Crystal	Symmetry	System	Theory	Remark	Result
4H-silicon carbide	-	complex formed by a B substitutional on C and a Ge substitutional on Si (BC–GeSi), lowest-energy configuration for each charge state	DFT-r2SCAN	not checked against measurements	defect relaxation volume for q = 0 7.6 Å3; dE_f/dε for biaxial strain in the (001) plane, tension positive, q = 0 -156 meV/%; rate of change of the formation energy with uniaxial-stress tensile strain along [100], q = 0, lowest value over orientations -102 meV/%; rate of change of the formation energy with uniaxial-stress tensile strain along [100], q = 0, highest value over orientations -9 meV/%
HfSiO4	I41/amd	La on Hf's site next to Ti on Hf's site, in its lowest form at each charge	HSEsol	not checked against measurements	defect relaxation volume for q = 0 10.8 Å3
α-alumina	-	complex formed by a Zr substitutional on Al and H in an interstitial position (Zr_Al–H_i), lowest-energy configuration for each charge state	DFT-r2SCAN	not checked against measurements	ΔV_rel (q = -1, E_F = E_V) 16.0 Å3; relaxation volume ΔV_rel of the -1 charge state, Fermi energy at the conduction band edge 8.0 Å3
rock-salt magnesium oxide	-	complex formed by a Li substitutional on Mg and a Sc substitutional on Mg (LiMg–ScMg), lowest-energy configuration for each charge state	DFT-HSE06	not checked against measurements	ΔV_rel (q = +1, E_F = E_V) 4.5 Å3; relaxation volume ΔV_rel of the +1 charge state, Fermi energy at the conduction band edge 14.8 Å3
alpha-quartz silica	-	complex formed by a S substitutional on O and a native O interstitial (S_O–O_i), lowest-energy configuration for each charge state	DFT-HSE06	not checked against measurements	ΔV_rel (q = -2, E_F = E_V) 60.2 Å3; relaxation volume ΔV_rel of the -2 charge state, Fermi energy at the conduction band edge 26.5 Å3; biaxial strain coefficient of the formation energy ((001) plane, tensile strain positive) in charge state -2, Fermi energy at the valence-band maximum -237 meV/%; strain derivative of the defect formation energy for uniaxial stress along [100] (tensile strain positive), charge state -2, E_F at the VBM, minimum over defect orientations -145 meV/%; max. dE_f/dε over orientations (uniaxial stress ∥ [100], tensile ε > 0, q = -2, E_F = E_VBM) -63 meV/%
CuAu-I ordered InGaAs2	P-4m2	S on As's site next to a vacancy of Ga, an ordered alloy, in its lowest form at each charge	DFT-HSE06	not checked against measurements	ΔV_rel (q = -2, E_F = E_V) -15.5 Å3; relaxation volume ΔV_rel of the -2 charge state, Fermi energy at the conduction band edge -48.8 Å3; biaxial strain coefficient of the formation energy ((001) plane, tensile strain positive) in charge state -2, Fermi energy at the valence-band maximum 96 meV/%; minimum strain derivative of the defect formation energy over orientations, uniaxial tension along [100] of the tetragonal cell, charge state -2, Fermi level at the VBM 33 meV/%; strain coefficient of the formation energy (tension positive) for uniaxial loading along [100] of the tetragonal cell with free lateral relaxation, most positive over orientations, charge -2, Fermi level at E_V 61 meV/%
B4 zinc oxide	-	complex formed by an Al substitutional on Zn and a Cu substitutional on Zn (AlZn–CuZn), lowest-energy configuration for each charge state	HSEsol	not checked against measurements	defect relaxation volume for q = 0 -2.0 Å3; dE_f/dε for biaxial strain in the (001) plane, tension positive, q = 0 27 meV/%; rate of change of the formation energy with uniaxial-stress tensile strain along [100], q = 0, lowest value over orientations -1 meV/%; rate of change of the formation energy with uniaxial-stress tensile strain along [100], q = 0, highest value over orientations 12 meV/%
nickel (Ni)	Fm-3m	complex formed by substitutional Re and a vacancy (ReNi–VNi), lowest-energy structure on the migration pathway	DFT-PBEsol	a rival form or path lies close; the same calculation in RPBE missed its lab check	trace of the relaxation volume tensor 0.2 Å3
anatase TiO2	I41/amd	interstitial Cr, in the lowest form on its migration path	DFT-HSE06	a rival form or path lies close; not checked against measurements	ΔV_rel (q = +3, E_F = E_V) 11.8 Å3; relaxation volume ΔV_rel of the +3 charge state, Fermi energy at the conduction band edge 11.2 Å3
germanium-I	-	complex formed by substitutional As and substitutional Sb (AsGe–SbGe), lowest-energy configuration for each charge state	DFT-HSE06	-	defect relaxation volume for q = 0 13.2 Å3; dE_f/dε for biaxial strain in the (001) plane, tension positive, q = 0 -78 meV/%; rate of change of the formation energy with uniaxial-stress tensile strain along [110], q = 0, lowest value over orientations -59 meV/%; rate of change of the formation energy with uniaxial-stress tensile strain along [110], q = 0, highest value over orientations -17 meV/%
zinc-blende GaAs	F-43m	Si on As's site next to a vacancy of As, in its lowest form at each charge	DFT-r2SCAN	-	ΔV_rel (q = +2, E_F = E_V) 20.6 Å3; relaxation volume ΔV_rel of the +2 charge state, Fermi energy at the conduction band edge 56.1 Å3; minimum dE_f/dε over defect orientations for biaxial tensile strain in the (001) plane, q = +2, E_F at the VBM -114 meV/%; maximum dE_f/dε over defect orientations for biaxial tensile strain in the (001) plane, q = +2, E_F at the VBM -92 meV/%; strain derivative of the defect formation energy for uniaxial stress along [110] (tensile strain positive), charge state +2, E_F at the VBM, minimum over defect orientations -58 meV/%; max. dE_f/dε over orientations (uniaxial stress ∥ [110], tensile ε > 0, q = +2, E_F = E_VBM) -39 meV/%
zinc-blende AlAs	F-43m	Ti on Al's site next to a vacancy of Al, in the lowest form on its migration path	DFT-r2SCAN	not checked against measurements	ΔV_rel (q = -2, E_F = E_V) -6.0 Å3; relaxation volume ΔV_rel of the -2 charge state, Fermi energy at the conduction band edge 0.3 Å3
ferroelectric orthorhombic hafnium oxide	-	complex formed by a Sr substitutional on Hf and a Sr substitutional on Hf (SrHf–SrHf), lowest-energy configuration for each charge state	DD-r2SCAN	not checked against measurements	defect relaxation volume for q = 0 26.8 Å3
cubic yttrium oxide	-	Si in an interstitial position (Si_i), lowest-energy structure on the migration pathway	DFT-HSE06	a rival form or path lies close; not checked against measurements	defect relaxation volume for q = 0 16.2 Å3
wurtzite gallium nitride	P63mc	complex formed by a Be substitutional on Ga and an O substitutional on N (BeGa–ON), lowest-energy configuration for each charge state	DFT-HSE06	not checked against measurements	defect relaxation volume for q = 0 -5.9 Å3; dE_f/dε for biaxial strain in the (001) plane, tension positive, q = 0 176 meV/%; slope of defect formation energy vs. axial tensile strain, uniaxial stress in the [100] direction, q = 0 60 meV/%
calcium fluoride (CaF2)	Fm-3m	Zn in an interstitial position (Zn_i), lowest-energy structure on the migration pathway	DFT-r2SCAN	a rival form or path lies close; an unsure charge correction; not checked against measurements	ΔV_rel (q = +2, E_F = E_V) 16.0 Å3; relaxation volume ΔV_rel of the +2 charge state, Fermi energy at the conduction band edge 37.5 Å3
c-indium oxide	-	complex formed by a N substitutional on O and a Sn substitutional on In (NO–SnIn), lowest-energy configuration for each charge state	DFT-r2SCAN	not checked against measurements	defect relaxation volume for q = 0 -0.2 Å3; (dE_f/dε_∥)_min over orientations, (001) biaxial strain, tension positive, q = 0 0 meV/%; biaxial strain coefficient of the defect formation energy ((001) plane, tensile positive), highest value over all orientations, charge state 0 3 meV/%; rate of change of the formation energy with uniaxial-stress tensile strain along [110], q = 0, lowest value over orientations -6 meV/%; rate of change of the formation energy with uniaxial-stress tensile strain along [110], q = 0, highest value over orientations 6 meV/%
β-gallium oxide	-	complex formed by a Ca substitutional on Ga and a native Ga interstitial (Ca_Ga–Ga_i), lowest-energy configuration for each charge state	DFT-HSE06	not checked against measurements	ΔV_rel (q = +2, E_F = E_V) 19.0 Å3; relaxation volume ΔV_rel of the +2 charge state, Fermi energy at the conduction band edge 33.9 Å3; biaxial strain coefficient of the formation energy ((001) plane, tensile strain positive) in charge state +2, Fermi energy at the valence-band maximum -163 meV/%; dE_f/dε (uniaxial stress ∥ [100], tensile ε > 0, q = +2, E_F = E_VBM) -65 meV/%
BN	F-43m	S on N's site next to interstitial H, in its lowest form at each charge	DFT-HSE06	not checked against measurements	defect relaxation volume for q = 0 12.8 Å3; dE_f/dε for biaxial strain in the (001) plane, tension positive, q = 0 -503 meV/%; rate of change of the formation energy with uniaxial-stress tensile strain along [110], q = 0, lowest value over orientations -257 meV/%; rate of change of the formation energy with uniaxial-stress tensile strain along [110], q = 0, highest value over orientations -251 meV/%
cubic boron arsenide	F-43m	complex formed by a C substitutional on As and a B monovacancy (CAs–VB), lowest-energy configuration for each charge state	DFT-r2SCAN	the spin is unsure; not checked against measurements	ΔV_rel (q = -1, E_F = E_V) -12.2 Å3; relaxation volume ΔV_rel of the -1 charge state, Fermi energy at the conduction band edge -11.1 Å3; biaxial strain coefficient of the formation energy ((001) plane, tensile strain positive) in charge state -1, Fermi energy at the valence-band maximum 165 meV/%; strain derivative of the defect formation energy for uniaxial stress along [110] (tensile strain positive), charge state -1, E_F at the VBM, minimum over defect orientations 28 meV/%; max. dE_f/dε over orientations (uniaxial stress ∥ [110], tensile ε > 0, q = -1, E_F = E_VBM) 134 meV/%
boron phosphide (BP)	F-43m	antimony on a boron site at a coherent twin boundary (CTB) on (111), rotation-type twin, total supercell charge 0	r2SCAN (VASP)	-	relaxation volume far from the fault 21.0 Å3
diamond cubic silicon	Fd-3m	complex formed by substitutional Pt and substitutional Se (PtSi–SeSi), lowest-energy configuration for each charge state	DFT-HSE06	-	ΔV_rel (q = +2, E_F = E_V) 2.6 Å3; relaxation volume ΔV_rel of the +2 charge state, Fermi energy at the conduction band edge -3.1 Å3; biaxial strain coefficient of the formation energy ((001) plane, tensile strain positive) in charge state +2, Fermi energy at the valence-band maximum -20 meV/%; strain derivative of the defect formation energy for uniaxial stress along [110] (tensile strain positive), charge state +2, E_F at the VBM, minimum over defect orientations -72 meV/%; max. dE_f/dε over orientations (uniaxial stress ∥ [110], tensile ε > 0, q = +2, E_F = E_VBM) 54 meV/%
baddeleyite (zirconia)	-	complex formed by a Sr substitutional on Zr and F in an interstitial position (Sr_Zr–F_i), lowest-energy configuration for each charge state	DFT-HSE06	not checked against measurements	ΔV_rel (q = -3, E_F = E_V) 15.0 Å3; relaxation volume ΔV_rel of the -3 charge state, Fermi energy at the conduction band edge 16.7 Å3; biaxial strain coefficient of the formation energy ((001) plane, tensile strain positive) in charge state -3, Fermi energy at the valence-band maximum -315 meV/%; dE_f/dε (uniaxial stress ∥ [100], tensile ε > 0, q = -3, E_F = E_VBM) -139 meV/%
carbon (C)	Fd-3m	complex formed by substitutional Mg and a vacancy (MgC–VC), lowest-energy configuration for each charge state	DFT-HSE06	the spin is unsure	ΔV_rel (q = -1, E_F = E_V) 6.2 Å3; relaxation volume ΔV_rel of the -1 charge state, Fermi energy at the conduction band edge 5.3 Å3; minimum dE_f/dε over defect orientations for biaxial tensile strain in the (001) plane, q = -1, E_F at the VBM -402 meV/%; maximum dE_f/dε over defect orientations for biaxial tensile strain in the (001) plane, q = -1, E_F at the VBM -277 meV/%; strain derivative of the defect formation energy for uniaxial stress along [110] (tensile strain positive), charge state -1, E_F at the VBM, minimum over defect orientations -289 meV/%; max. dE_f/dε over orientations (uniaxial stress ∥ [110], tensile ε > 0, q = -1, E_F = E_VBM) -96 meV/%
beta-silicon nitride	P63/m	complex formed by a Mg substitutional on Si and H in an interstitial position (Mg_Si–H_i), lowest-energy configuration for each charge state	DD-r2SCAN	not checked against measurements	defect relaxation volume for q = 0 10.7 Å3
OsAl	Pm-3m	complex formed by N in an interstitial position and an Os monovacancy (N_i–V_Os)	DFT-r2SCAN	-	point-defect relaxation volume from a 216-site supercell calculation 5.2 Å3; d_min(defect–Al) 1.82 Å; separation between the N defect and the vacancy center 2.19 Å; QTAIM charge of the N defect atom -1.77 e
Ru2Al3	I4/mmm	Br migration by the interstitial mechanism, at the highest saddle for diffusion in three dimensions, Br next to 4 Al and 2 Ru	DFT-r2SCAN	rough, from a coarse k-mesh	trace of the relaxation volume tensor 32.2 Å3
rhombohedral LaAlO3	R-3c	Hf on Al's site next to a vacancy of La, in its lowest form at each charge	DFT-r2SCAN	rough, as the host's stress is far from linear; not checked against measurements	ΔV_rel (q = -2, E_F = E_V) 13.3 Å3; relaxation volume ΔV_rel of the -2 charge state, Fermi energy at the conduction band edge 15.2 Å3; biaxial strain coefficient of the formation energy ((001) plane, tensile strain positive) in charge state -2, Fermi energy at the valence-band maximum -220 meV/%; strain derivative of the defect formation energy for uniaxial stress along [100] (tensile strain positive), charge state -2, E_F at the VBM, minimum over defect orientations -87 meV/%; max. dE_f/dε over orientations (uniaxial stress ∥ [100], tensile ε > 0, q = -2, E_F = E_VBM) -24 meV/%
zinc-blende ZnS	-	complex formed by a Be substitutional on Zn and a Zn monovacancy (BeZn–VZn), lowest-energy structure on the migration pathway	DFT-HSE06	not checked against measurements	ΔV_rel (q = -2, E_F = E_V) -19.2 Å3; relaxation volume ΔV_rel of the -2 charge state, Fermi energy at the conduction band edge -39.5 Å3
Ti2AlN	P63/mmc	O at a vacancy trap on the N sublattice, oxygen with 6 Ti in its first coordination shell	DFT-r2SCAN	rough, from a coarse k-mesh	trace of the relaxation volume tensor -1.0 Å3
zirconium silicate (ZrSiO4)	I41/amd	complex formed by a La substitutional on Zr and an Y substitutional on Zr (LaZr–YZr), lowest-energy configuration for each charge state	HSEsol	not checked against measurements	ΔV_rel (q = +1, E_F = E_V) 25.5 Å3; relaxation volume ΔV_rel of the +1 charge state, Fermi energy at the conduction band edge 29.6 Å3
zinc-blende indium phosphide	-	complex formed by a C substitutional on P and a C substitutional on P (CP–CP), lowest-energy configuration for each charge state	DFT-HSE06	the pair may not be bound	ΔV_rel (q = -2, E_F = E_V) -43.4 Å3; relaxation volume ΔV_rel of the -2 charge state, Fermi energy at the conduction band edge -71.8 Å3; minimum dE_f/dε over defect orientations for biaxial tensile strain in the (001) plane, q = -2, E_F at the VBM 169 meV/%; maximum dE_f/dε over defect orientations for biaxial tensile strain in the (001) plane, q = -2, E_F at the VBM 185 meV/%; strain derivative of the defect formation energy for uniaxial stress along [110] (tensile strain positive), charge state -2, E_F at the VBM, minimum over defect orientations 83 meV/%; max. dE_f/dε over orientations (uniaxial stress ∥ [110], tensile ε > 0, q = -2, E_F = E_VBM) 100 meV/%